Simulation summary

crystal	symmetry	system	functional	result
Ba4Sr6NiPd	Pmmm	-	MACE-MPA-0 (machine-learned potential)	lowest optical phonon at the zone centre (negative if imaginary) 16.87 cm⁻¹
C10H9BrClNO2	P21	at 2 GPa	r²SCAN+rVV10+SOC	hole mass (harmonic mean over directions) 3.053 m_e
Cd3SbI3	Pm	-	optB88-vdW	hole mass (harmonic mean over directions) 0.212 m_e
Fe3Ir	P4/mmm	-	PBEsol+DMFT	largest lasting moment of a d shell in the paramagnet 2.287 μB; largest instantaneous moment of a d shell 2.607 μB